| crystal | symmetry | system | theory | remark | result |
|---|---|---|---|---|---|
| Zn₄Ag | C2/m | - | MACE-MPA-0 (machine-learned potential) | - | E_f -0.01 eV/atom |
| ZnHg₃Cd₂S₆ | P3m1 | As_S (site 5 of 6), substituted fraction x = 1/24 | DFT (r2SCAN) | - | a-axis lattice constant 4.104 Å; c 20.41 Å; doped-site bond distance d_avg, averaged over the 4 nearest neighbours 2.566 Å; ΔV/V (per-atom volumes) 0.347 % |
| PtSi₂ | Fm3̄m | Zn_Pt, substituted fraction x = 1/16 | r2SCAN+SOC | - | substitution energy 3.78 eV |
| Sc4ZrN4 | I4/m | (101) surface, 11.4 Å film | BEEF-vdW | doubtful: it includes the strain energy of another functional's geometry | surface energy σ 1.87 J/m2 |
| SnV₅ | Cmmm | - | mBEEF | doubtful: it includes the strain energy of another functional's geometry | E_f -0.09 eV/atom |
| CdAg₃RbC₆N₆ | P312 | - | hybrid DFT (HSE06) | - | calculated largest energy gap near the Fermi level 3.735 eV; calculated highest occupied to lowest unoccupied eigenvalue gap 3.735 eV |
| CrIrNi | - | (010) film, about 8 Å thick (on the ordered crystal's own axes), with W for the outermost Cr | DFT (r2SCAN) | - | mean density of states in a window of roughly ±0.2 eV centred on EF 0.716 states/eV per atom |
| InAgSeTe(010) surface | Cc | film thickness 8.8 Å | TASK | - | calculated minimum vertical band gap 1.824 eV |
| NiTa2O6 | P42/mnm | In substituting for Ta, 1 in 8 | r2SCAN+rVV10 | - | calculated largest energy gap near the Fermi level 0.846 eV; calculated highest occupied to lowest unoccupied eigenvalue gap 0.000 eV |
| Cu₂CdO₃ | P2/m | - | DFT (r2SCAN) | - | mean density of states in a window of roughly ±0.4 eV centred on EF 0.299 states/eV per atom |
| TlKS(100) surface | P2₁/m | film thickness 16.7 Å | vdW-DF3-opt1 | doubtful: it includes the strain energy of another functional's geometry | surface energy σ 0.26 J/m2 |
| YScTi2O7 | C2 | - | DFT (PBEsol) | - | G_Hill 41.37 GPa; E_Hill 112.3 GPa; νH 0.357 |
| Zn₂YBaGe₂ | - | (112̄0) slab, approximately 8 Å thick, indexed in the ordered unit cell, with Hg on the outermost Zn sites | DFT (r2SCAN) | - | electron work function 3.91 eV |
| Zn₂Rh₂Ba(100) surface | I4/mmm | film thickness 11.2 Å | vdW-DF3-opt2 | doubtful: it includes the strain energy of another functional's geometry | surface energy σ 1.16 J/m2 |
| Ag₆Ca₅Sr | P2/m | V_Ca⁰ (site 2 of 3), 24-atom cell, chemical potentials of the pure elements | BLYP | doubtful: it includes the strain energy of another functional's geometry | energy of formation 0.98 eV |
| K2PtBr4 | P4/mmm | S substituting for Br, 1 in 16 | DFT (r2SCAN) | doubtful: the result may have an error that comes from the set-up or the analysis | maximum site-projected spin moment 0.386 μB |